With TASK, we obtain for Sb substituting for Hg in HgZn4SeTe4 in R3m (1 in 4) a calculated maximum gap around the Fermi energy of 0.982 eV and a calculated energy gap between occupied and unoccupied states of 0.000 eV.
With v2-sregTM, we obtain for the (100) surface plane of Pt2SiY in Pnma (10.9 Å film) a calculated band-gap energy of 0.00 eV.
Calculations on a 2D sheet of Cl2Ti in Fmm2 (3 layers) with HSE06+D3 yield an average nearest-neighbor distance of 2.436 angstrom, a thickness t measured between outermost atomic centres of 16.08 angstrom and an average spacing between neighboring layers of 6.465 angstrom.
With HISS, we obtain for the (010) surface plane of In3Ir2TiZr2 in Amm2 (19.3 Å film) a calculated band-gap energy of 0.00 eV.
Calculations on neutral Bi_Ge in Bi2GeTeY4 in P2/m (32-atom cell) with HSE06 hybrid DFT yield a N(E) within ~0.4 eV of EF of 0.151 states/eV per atom.
Calculations on neutral V_Te in Ag3BaTe3 in R-3 (28-atom cell) with HSE06 hybrid DFT yield a N(E) within ~0.4 eV of EF of 0.386 states/eV per atom.
Calculations on the (100) surface plane of Pd3Pt4Ru in I4/mmm (9.7 Å film) with r²SCAN+SOC yield a N(E) within ~0.2 eV of EF of 1.470 states/eV per atom.
Calculations on Ba2UMnS4O2 in I4/mmm with r²SCANh yield a maximum local spin moment of 4.387 μB.
Calculations on the (001) surface of LaRhAl2 in Cmcm (10.9 Å film) with HSE06 hybrid DFT (remark: doubtful: it includes the strain energy of another functional's geometry) yield a surface energy σ of 1.43 J m⁻².
With PET-OMat-S (machine-learned potential), we obtain for K_Bi (site 2 of 2) in rhombohedral BaBiO3 in R-3 (1 in 8) a ΔE_sub of 1.43 eV.
With GGA-PBEsol, we obtain for Zr_Nb (6-fold site) in CaNb3O6 in Immm (1 in 12) a N(E) within ~0.4 eV of EF of 0.367 states/eV per atom.
Calculations on the (100) surface plane of Au3In2Pt in C2/m (6.3 Å film) with HSE06 hybrid DFT yield a calculated band-gap energy of 0.00 eV.
With HSE12, we obtain for Fe substituting for Mn in Mg5MnS6 in C2/m (1 in 4) a calculated maximum gap around the Fermi energy of 3.463 eV, a calculated energy gap between occupied and unoccupied states of 3.463 eV, a total magnetic moment per cell of 19 μB and a maximum local spin moment of 4.598 μB.
Calculations on neutral V_O (3-fold site) in AgO2Pd in C2/m (24-atom cell, from the pure elements) with optB88-vdW (remark: doubtful: it includes the strain energy of another functional's geometry) yield a formation energy of 1.96 eV.
Calculations on Nb2NiS4Te2 in C2/m with rVV10 yield a volume per atom of 22.0 Å³ per atom.
With GGA-PBEsol, we obtain for the (100) surface plane of Hg3STe2 in Imm2 (8.9 Å film) a VBM depth below vacuum of 5.10 eV.
Calculations on NbNiSi in P4/nmm with r2SCAN meta-GGA yield a length of lattice vector a of 3.551 angstrom and a lattice constant c of 6.412 angstrom.
Calculations on CuHf4Ir3 in I4/mmm with MACE-MPA-0 (machine-learned potential) yield a Hill-averaged shear modulus GH of 41.14 GPa, a Hill Young's modulus EH of 113.7 GPa, a stiffness matrix element C11 of 236.7 GPa, a stiffness matrix element C12 of 99.89 GPa, a stiffness matrix element C13 of 147.0 GPa and a stiffness matrix element C33 of 184.4 GPa.
Calculations on a 2D sheet of ordered InTe0.5Se0.5 in Cm (4 layers) with rVV10 (remark: doubtful) yield an E_vac − E_CBM of 4.74 eV.
Calculations on the (100) surface plane of FeNi2Rh in I4/mmm (7.1 Å film) with r2SCAN meta-GGA yield a magnetic moment of 1.44 μB/atom.
With MS-B86bl, we obtain for ordered Hf0.5Zr0.5W2 in F-43m a heat of formation of -0.16 eV/atom.
Calculations on a sheet of ZrSn2Se6 in P-31m (1 layer) with HSE06+D3 yield a cleaving energy of 0.21 J m⁻².
Calculations on the (010) surface plane of Al2Ti in Pmmn (9.4 Å film) with DFT-LDA yield a N(E) within ~0.2 eV of EF of 0.830 states/eV per atom.
Calculations on AgHf3Pd12 in P4/mmm with r2SCAN meta-GGA yield a N(E) within ~0.4 eV of EF of 0.440 states/eV per atom.